Relaxed structures from a DFT study of iPrOH adsorbed on bare bixbyite In2O3(111)

They can include metastable forms and reference structures, such as a clean host or a free molecule. Learned potentials proposed many of the starting structures, and made any amorphous part.

A slab (C3H8In48O73), relaxed in r2SCAN+rVV10 with the first 40 atoms held:
132
Lattice="14.3236 0 0 -7.1618 12.4046 0 0 0 29" pbc="T T F"
O -0.072 6.263 5
O 1.769 9.211 5
O -1.705 9.331 5
O 3.417 6.011 5.369
O -3.668 6.436 5.37
O 0.243 12.359 5.369
O 10.505 0.03 5.508
O 8.788 2.981 5.468
O 1.933 3.287 5.507
O 5.347 3.3 5.468
O 7.343 6.12 5.468
O 9.039 9.083 5.508
In -0.003 8.268 5.784
In 6.966 1.944 5.857
In 9.152 5.06 5.857
In 5.36 5.396 5.857
In -1.804 5.543 5.966
In 3.259 8.071 5.965
In -1.462 11.191 5.966
In 10.611 2.016 6.104
In 3.6 2.203 6.105
In 1.517 5.307 6.093
In 7.268 8.181 6.105
In -3.327 8.433 6.094
In 1.802 11.065 6.093
In 0.326 2.225 6.333
In -5.4 11.005 6.333
In 5.066 11.575 6.333
O 1.904 0.682 6.372
O 12.775 1.308 6.37
O 6.798 10.41 6.373
O 5.116 0.781 6.595
O 11.085 4.04 6.595
O 5.277 7.579 6.595
O -0.346 4.232 6.854
O 3.665 9.989 6.854
O -3.326 10.585 6.854
O 1.596 7.308 7.069
O -1.633 7.364 7.07
O 0.03 10.133 7.069
O 7.213 2.201 7.958
O 5.449 5.05 7.958
O 8.807 5.156 7.955
O 10.518 1.814 8.234
O 3.466 2.386 8.235
O 7.493 8.198 8.231
O 1.924 4.871 8.376
O -3.913 8.297 8.37
O 1.974 11.644 8.36
O 0.3 1.984 8.473
O -5.595 11.139 8.466
O 5.286 11.678 8.465
In 2.041 0.825 8.831
In 5.344 1.289 8.756
In 10.53 3.987 8.752
In 5.603 7.119 8.751
In 6.854 10.215 8.816
In 12.574 1.349 8.856
In -0.006 4.132 8.978
In 7.157 4.136 8.969
In -3.581 10.337 8.974
In 3.577 10.336 8.966
In 1.735 6.919 9.124
In -2.048 7.443 9.119
In 0.308 10.455 9.12
In 8.711 1.145 9.181
In 3.784 4.282 9.194
In 8.974 6.976 9.189
O -0.313 6.28 9.488
O 1.877 8.999 9.501
O -1.569 9.532 9.481
O -1.938 3.392 9.592
O 5.188 9.023 9.565
O -3.259 12.379 9.582
O 6.819 0.061 9.709
O 10.853 5.88 9.711
O 3.799 6.455 9.714
O 5.507 3.118 9.987
O 8.864 3.232 9.979
O 7.1 6.069 9.986
O 1.618 0.901 10.881
O 12.687 0.938 10.914
O 7.134 10.54 10.867
O 0.333 4.032 11.102
O -3.838 10.089 11.095
O 3.524 10.687 11.063
O 9.024 0.714 11.313
O 9.206 7.486 11.345
O 3.226 4.228 11.355
In -0.327 6.044 11.623
O 1.542 6.978 11.6
O -1.908 7.586 11.586
In 2.106 9.142 11.65
In -1.764 9.67 11.614
O 0.356 10.273 11.575
In 7.057 0.085 11.844
In 10.721 6.066 11.84
In 3.695 6.259 11.842
In 5.371 9.588 11.809
In -1.541 2.95 11.863
In -3.841 12.24 11.855
In 10.995 0.175 12.025
In 1.788 2.722 11.983
In 8.624 9.48 11.977
In 8.949 2.879 12.073
In 5.157 3.212 12.086
In 7.351 6.32 12.085
In 7.149 12.395 12.161
O -1.94 4.978 12.445
O 3.827 8.244 12.441
O -1.884 11.592 12.447
O 6.967 2.157 12.482
O 8.971 4.972 12.484
O 5.523 5.293 12.48
O 3.654 1.834 12.584
O 10.88 2.257 12.608
O 6.922 8.31 12.576
O -5.464 11.339 12.948
O 0.054 1.995 12.955
O 5.41 11.409 12.977
H 3.951 11.127 13.944
O 2.975 11.312 13.872
H 8.149 0.697 14.293
H 0.461 11.395 14.468
C 1.038 12.206 14.924
H 10.509 1.35 14.966
C 2.474 11.79 15.146
C 10.511 0.508 15.666
H 11.542 0.173 15.789
H 2.503 10.938 15.835
H 7.716 0.057 15.868
H 10.146 0.856 16.635

A slab (C3H8In48O73), relaxed in r2SCAN+rVV10 with the first 40 atoms held:
132
Lattice="14.3236 0 0 -7.1618 12.4046 0 0 0 29" pbc="T T F"
O -0.072 6.263 5
O 1.769 9.211 5
O -1.705 9.331 5
O 3.417 6.011 5.369
O -3.668 6.436 5.37
O 0.243 12.359 5.369
O 10.505 0.03 5.508
O 8.788 2.981 5.468
O 1.933 3.287 5.507
O 5.347 3.3 5.468
O 7.343 6.12 5.468
O 9.039 9.083 5.508
In -0.003 8.268 5.784
In 6.966 1.944 5.857
In 9.152 5.06 5.857
In 5.36 5.396 5.857
In -1.804 5.543 5.966
In 3.259 8.071 5.965
In -1.462 11.191 5.966
In 10.611 2.016 6.104
In 3.6 2.203 6.105
In 1.517 5.307 6.093
In 7.268 8.181 6.105
In -3.327 8.433 6.094
In 1.802 11.065 6.093
In 0.326 2.225 6.333
In -5.4 11.005 6.333
In 5.066 11.575 6.333
O 1.904 0.682 6.372
O 12.775 1.308 6.37
O 6.798 10.41 6.373
O 5.116 0.781 6.595
O 11.085 4.04 6.595
O 5.277 7.579 6.595
O -0.346 4.232 6.854
O 3.665 9.989 6.854
O -3.326 10.585 6.854
O 1.596 7.308 7.069
O -1.633 7.364 7.07
O 0.03 10.133 7.069
O 7.214 2.201 7.957
O 5.449 5.05 7.958
O 8.807 5.157 7.955
O 10.519 1.814 8.234
O 3.466 2.386 8.235
O 7.493 8.198 8.231
O 1.924 4.871 8.376
O -3.912 8.297 8.37
O 1.974 11.644 8.36
O 0.3 1.984 8.473
O -5.594 11.139 8.466
O 5.286 11.678 8.465
In 2.041 0.825 8.831
In 5.344 1.29 8.756
In 10.53 3.987 8.752
In 5.603 7.119 8.751
In 6.855 10.215 8.816
In 12.575 1.349 8.856
In -0.006 4.132 8.978
In 7.157 4.136 8.969
In -3.581 10.338 8.974
In 3.578 10.336 8.967
In 1.735 6.919 9.124
In -2.048 7.444 9.119
In 0.309 10.455 9.12
In 8.711 1.145 9.181
In 3.785 4.282 9.194
In 8.974 6.977 9.189
O -0.312 6.28 9.488
O 1.878 8.999 9.5
O -1.568 9.532 9.481
O -1.938 3.392 9.592
O 5.188 9.023 9.566
O -3.258 12.379 9.582
O 6.819 0.062 9.709
O 10.854 5.881 9.711
O 3.799 6.455 9.713
O 5.507 3.118 9.986
O 8.864 3.233 9.978
O 7.1 6.07 9.986
O 1.619 0.901 10.881
O 12.687 0.938 10.914
O 7.135 10.54 10.866
O 0.333 4.032 11.102
O -3.836 10.09 11.095
O 3.524 10.688 11.065
O 9.025 0.715 11.313
O 9.206 7.487 11.345
O 3.227 4.228 11.355
In -0.326 6.044 11.623
O 1.542 6.978 11.599
O -1.907 7.587 11.586
In 2.107 9.141 11.649
In -1.762 9.671 11.614
O 0.358 10.274 11.575
In 7.058 0.086 11.845
In 10.722 6.067 11.84
In 3.695 6.259 11.842
In 5.372 9.589 11.811
In -1.541 2.951 11.863
In -3.84 12.241 11.855
In 10.996 0.176 12.027
In 1.789 2.722 11.984
In 8.625 9.48 11.977
In 8.95 2.881 12.072
In 5.158 3.212 12.086
In 7.352 6.321 12.085
In 7.151 12.395 12.161
O -1.939 4.978 12.445
O 3.827 8.244 12.441
O -1.882 11.593 12.448
O 6.968 2.158 12.482
O 8.972 4.973 12.484
O 5.523 5.293 12.48
O 3.654 1.834 12.584
O 10.881 2.259 12.609
O 6.923 8.31 12.576
O -5.463 11.339 12.948
O 0.055 1.995 12.955
O 5.415 11.409 12.976
O 2.992 11.339 13.888
H 3.967 11.145 13.954
H 8.2 0.761 14.3
H 0.481 11.473 14.491
C 1.074 12.276 14.939
H 10.577 1.374 14.972
C 2.503 11.833 15.159
C 10.563 0.535 15.674
H 11.587 0.179 15.797
H 7.761 0.143 15.883
H 2.516 10.984 15.854
H 10.207 0.893 16.642

A slab (C3H8In48O73), relaxed in r2SCAN+rVV10 with the first 40 atoms held:
132
Lattice="14.3236 0 0 -7.1618 12.4046 0 0 0 29" pbc="T T F"
O -0.072 6.263 5
O 1.769 9.211 5
O -1.705 9.331 5
O 3.417 6.011 5.369
O -3.668 6.436 5.37
O 0.243 12.359 5.369
O 10.505 0.03 5.508
O 8.788 2.981 5.468
O 1.933 3.287 5.507
O 5.347 3.3 5.468
O 7.343 6.12 5.468
O 9.039 9.083 5.508
In -0.003 8.268 5.784
In 6.966 1.944 5.857
In 9.152 5.06 5.857
In 5.36 5.396 5.857
In -1.804 5.543 5.966
In 3.259 8.071 5.965
In -1.462 11.191 5.966
In 10.611 2.016 6.104
In 3.6 2.203 6.105
In 1.517 5.307 6.093
In 7.268 8.181 6.105
In -3.327 8.433 6.094
In 1.802 11.065 6.093
In 0.326 2.225 6.333
In -5.4 11.005 6.333
In 5.066 11.575 6.333
O 1.904 0.682 6.372
O 12.775 1.308 6.37
O 6.798 10.41 6.373
O 5.116 0.781 6.595
O 11.085 4.04 6.595
O 5.277 7.579 6.595
O -0.346 4.232 6.854
O 3.665 9.989 6.854
O -3.326 10.585 6.854
O 1.596 7.308 7.069
O -1.633 7.364 7.07
O 0.03 10.133 7.069
O 7.22 2.196 7.957
O 5.461 5.053 7.957
O 8.807 5.157 7.958
O 10.511 1.81 8.23
O 3.47 2.384 8.235
O 7.494 8.206 8.235
O 1.933 4.871 8.356
O -3.905 8.298 8.377
O 1.977 11.641 8.371
O 0.304 1.982 8.463
O -5.595 11.145 8.473
O 5.279 11.678 8.467
In 5.346 1.29 8.754
In 12.578 1.357 8.817
In 10.519 3.989 8.75
In 5.607 7.13 8.754
In 6.854 10.222 8.833
In 2.038 0.833 8.851
In -0.007 4.138 8.959
In 7.162 4.135 8.972
In -3.58 10.339 8.98
In 3.579 10.334 8.973
In 1.731 6.907 9.122
In -2.035 7.435 9.128
In 0.305 10.453 9.118
In 8.713 1.141 9.189
In 3.795 4.285 9.176
In 8.977 6.983 9.195
O -0.311 6.273 9.512
O 1.876 8.997 9.48
O -1.568 9.529 9.493
O -1.95 3.394 9.56
O 5.186 9.034 9.584
O -3.259 12.383 9.591
O 6.824 0.061 9.712
O 10.85 5.884 9.714
O 3.806 6.466 9.7
O 5.523 3.111 9.983
O 8.864 3.217 9.986
O 7.106 6.073 9.989
O 1.624 0.939 10.909
O 12.726 0.956 10.872
O 7.129 10.554 10.883
O 0.327 3.993 11.039
O -3.838 10.096 11.104
O 3.495 10.682 11.097
O 9.038 0.687 11.348
O 3.263 4.234 11.311
O 9.209 7.495 11.356
O 1.565 6.955 11.553
O -1.881 7.572 11.616
In 2.092 9.096 11.613
In -1.765 9.658 11.628
O 0.36 10.261 11.59
In -0.28 5.986 11.674
In 7.05 0.085 11.841
In -1.548 2.957 11.801
In 10.737 6.076 11.843
In 3.712 6.255 11.827
In 5.358 9.613 11.857
In -3.839 12.261 11.863
In 11.056 0.194 11.978
In 1.813 2.791 12.003
In 8.622 9.495 11.983
In 8.955 2.877 12.086
In 5.171 3.215 12.08
In 7.363 6.331 12.088
In -0.002 0.022 12.169
O -1.94 4.959 12.438
O -1.884 11.592 12.445
O 6.976 2.149 12.483
O 8.982 4.974 12.48
O 5.538 5.296 12.486
O 3.816 8.239 12.451
O 3.663 1.854 12.604
O 10.895 2.252 12.574
O 6.92 8.323 12.584
O 0.031 2.042 12.981
O -5.464 11.36 12.955
O 5.391 11.472 12.952
O 0.984 4.383 13.746
H 0.421 3.57 13.845
H 1.921 6.795 14.335
H 3.59 4.861 14.417
H 3.053 3.271 14.996
C 1.516 4.796 15.032
H 0.304 6.579 15.041
C 1.356 6.298 15.131
C 2.959 4.348 15.154
H 0.913 4.308 15.805
H 3.357 4.591 16.141
H 1.731 6.667 16.087

A slab (C3H8In48O73), relaxed in r2SCAN+rVV10 with the first 40 atoms held:
132
Lattice="14.3236 0 0 -7.1618 12.4046 0 0 0 29" pbc="T T F"
O -0.072 6.263 5
O 1.769 9.211 5
O -1.705 9.331 5
O 3.417 6.011 5.369
O -3.668 6.436 5.37
O 0.243 12.359 5.369
O 10.505 0.03 5.508
O 8.788 2.981 5.468
O 1.933 3.287 5.507
O 5.347 3.3 5.468
O 7.343 6.12 5.468
O 9.039 9.083 5.508
In -0.003 8.268 5.784
In 6.966 1.944 5.857
In 9.152 5.06 5.857
In 5.36 5.396 5.857
In -1.804 5.543 5.966
In 3.259 8.071 5.965
In -1.462 11.191 5.966
In 10.611 2.016 6.104
In 3.6 2.203 6.105
In 1.517 5.307 6.093
In 7.268 8.181 6.105
In -3.327 8.433 6.094
In 1.802 11.065 6.093
In 0.326 2.225 6.333
In -5.4 11.005 6.333
In 5.066 11.575 6.333
O 1.904 0.682 6.372
O 12.775 1.308 6.37
O 6.798 10.41 6.373
O 5.116 0.781 6.595
O 11.085 4.04 6.595
O 5.277 7.579 6.595
O -0.346 4.232 6.854
O 3.665 9.989 6.854
O -3.326 10.585 6.854
O 1.596 7.308 7.069
O -1.633 7.364 7.07
O 0.03 10.133 7.069
O 7.221 2.194 7.958
O 5.45 5.049 7.956
O 8.806 5.146 7.958
O 10.519 1.809 8.234
O 3.471 2.39 8.231
O 7.489 8.202 8.235
O 1.928 4.868 8.37
O -3.914 8.292 8.359
O 1.976 11.635 8.376
O 0.307 1.99 8.466
O -5.599 11.144 8.465
O 5.288 11.673 8.473
In 2.045 0.829 8.816
In 5.353 1.293 8.751
In 12.583 1.355 8.831
In 10.53 3.983 8.755
In 5.601 7.126 8.753
In 6.862 10.216 8.854
In -0.005 4.135 8.973
In 7.158 4.13 8.97
In -3.583 10.335 8.966
In 3.582 10.333 8.979
In 1.735 6.91 9.118
In -2.051 7.445 9.12
In 0.297 10.447 9.124
In 8.718 1.137 9.194
In 3.79 4.283 9.189
In 8.972 6.971 9.18
O -0.312 6.28 9.481
O 1.874 8.994 9.489
O -1.575 9.532 9.502
O -1.934 3.394 9.582
O 5.189 9.03 9.592
O -3.251 12.387 9.566
O 6.829 0.062 9.714
O 10.857 5.874 9.708
O 3.799 6.459 9.711
O 5.512 3.114 9.986
O 8.865 3.211 9.987
O 7.087 6.06 9.98
O 1.624 0.907 10.868
O 12.73 0.952 10.882
O 7.161 10.521 10.913
O 0.339 4.036 11.094
O -3.863 10.114 11.06
O 3.499 10.677 11.103
O 3.233 4.229 11.346
O 9.19 7.457 11.311
O 9.043 0.68 11.356
In -0.335 6.042 11.614
O 1.541 6.959 11.588
O -1.918 7.577 11.574
In 2.086 9.1 11.623
O 0.341 10.25 11.602
In -1.817 9.657 11.651
In 7.051 0.07 11.843
In 10.716 6.067 11.842
In 3.705 6.252 11.84
In -3.832 12.262 11.809
In -1.522 2.958 11.855
In 5.373 9.595 11.866
In 11.067 0.188 11.983
In 1.797 2.729 11.977
In 8.666 9.433 12.02
In 8.958 2.861 12.087
In 5.17 3.207 12.085
In 7.351 6.313 12.075
In -7.152 12.399 12.164
O -1.94 4.977 12.447
O 3.816 8.236 12.445
O -1.897 11.596 12.444
O 6.973 2.136 12.48
O 8.967 4.956 12.484
O 5.527 5.284 12.484
O 3.661 1.84 12.576
O 10.903 2.248 12.584
O 6.927 8.297 12.609
O 0.07 2.003 12.949
O -5.427 11.384 12.976
O 5.401 11.455 12.955
O -4.128 9.329 13.851
H -4.454 10.269 13.928
H 9.667 6.75 14.297
H -2.9 7.093 14.417
C -3.874 7.213 14.906
C -4.16 8.679 15.142
H 9.156 8.796 15.557
H -2.138 9.224 15.636
H -3.837 6.663 15.847
C -3.143 9.34 16.05
H -3.351 10.406 16.154
H -3.164 8.888 17.043
